DFT results

crystal	symmetry	method	Δa/a (%) per 1% ΔV/V	Δb/b (%) per 1% ΔV/V	percentage change in lattice constant c for a volume change of 1%
Ca3Ga2P4	C2/c	r2SCAN	0.31	0.26	0.44